reaction H2O + Mo(O)2(OH)(NHMo(O)2(OH)) → Mo(O)2(OH)(NH2) + Mo(O)2(OH)2 in aqueous solution, 1 mol dm⁻³ in pure water, undissociated forms, no explicit solvent; PBE0-D3(BJ)/SMD//B3LYP-D4 (remark: checked against only a few measurements); ΔrG(25 °C): -60.1 kJ mol⁻¹
amorphous SiO2 with a surface OH density of 4.1 nm⁻², adsorbed product of the step O-H* + O-Ru(C5H5)* → (O)2Ru* + CpH (earlier: RuCp2 binds at O-H and loses Cp as CpH), surface concentration Γ = 0.69 nm⁻²; r2SCAN on r2SCAN+rVV10 geometries (remark: one small patch, and a learned potential made the glass; the surface is metastable, as it has a lower form; the product may have lower forms); change in the vacuum energy level from the adsorbate-free to the adsorbate-covered surface: -0.37 eV
DB_Ge (Ge2O back-bond configuration) with added Br near the GeO2/Ge(001) interface, located in Ge, interface 1 at a distance of 0.8 Å; HSE (remark: one site in one model; the site was built around H, so may be tight; a lower structure may be missing; not checked against measurements); dissociation energy for release of a free Br atom, defect charge q = 0 in both initial and final states: 1.84 eV; Br detachment energy to a free atom (electron chemical potential at the Ge valence band top, positive if bound): 1.84 eV; binding energy relative to an isolated Br atom with the Fermi level at Ge midgap (positive = bound): 1.76 eV; Br binding energy with respect to the isolated atom, Fermi energy at the conduction-band edge of Ge (positive if binding is favourable): 1.43 eV
substitutional Ta on one Si site 5.6 Å below the Si-terminated ZrSi2(021) surface, setting with b > a > c, off-site relaxation of Ta; RPBE on rescaled rev-vdW-DF2 geometries (remark: the same calculation in rev-vdW-DF2 missed its lab check on pure metals); ΔE_sub (Ta from Ta(s), Si to Si(s)): 1.85 eV
HfZrO4 (hafnium zirconate) in Pc, no. 7, Ta_Hf–O_i complex, polar orthorhombic phase, Hf and Zr in alternate (001) planes, charge -2, spin 1/2, about C1 symmetry, nucleus: Hf with 8 O at 2.10 to 2.59 Å, 3.32 Å from the atom with the most spin; r2SCAN on HSE06 geometries (remark: hardly checked against measurements for such a metal; the isotropic part lacks core polarization); ¹⁷⁷Hf isotropic hyperfine parameter a_iso: -9.69 MHz; dipolar ¹⁷⁷Hf hyperfine coupling constant T (A∥ = a_iso + 2T): 1.03 MHz
clean monoclinic HfO2 (-111) surface, reaction MeOH → OMe* + H* (dissociative adsorption), 1.31 nm² supercell; r2SCAN+rVV10 (remark: charges from the smooth valence density); total Bader charge of the atoms that came from the gas, at the transition state: -0.02 e; net Bader charge on the gas-derived atoms with the products adsorbed: 0.03 e
θ-aluminum(III) oxide in C2/m, no. 12, diffusion of the Y_Al-V_Al complex, path: the lowest for long-range travel along one line, charge -3; r²SCAN (remark: a rival form or path lies close; not checked against measurements); Em(ΔV/V0 = -1.5%, hydrostatic strain): 3.154 eV; Em(ΔV/V0 = +1.5%, hydrostatic strain): 3.052 eV; hopping barrier for (001) biaxial strain of -2%: 3.291 eV; hopping barrier for (001) biaxial strain of +2%: 3.054 eV; diffusion barrier under uniaxial [100] loading, strain -1%: 2.860 eV; diffusion barrier under uniaxial [100] loading, strain +1%: 3.347 eV
initially bare Ru(0001) after adding 15.9 O per nm², one impact of a neutral 25 eV Ar atom, incident along the surface normal, on a trajectory passing 0.79 Å from the O atom 1.2 Å above the top and 0.77 Å from the Ru atom at the top, substrate at 0 K, at the moment of maximum force on the projectile; PBEsol on r2SCAN geometries (remark: not checked against measurements; one trajectory, not a mean); potential energy relative to the slab at rest and the projectile at infinity: 16.48 eV